[DFT (PBEsol)] TaNb2C3 (R32), +3% uniaxial strain along [0001]: average strain perpendicular to the loading direction = -0.553 %
[r2SCAN meta-GGA] WAl5 (P6322), -0.8% uniaxial strain along [0001]: average strain perpendicular to the loading direction = 0.152 %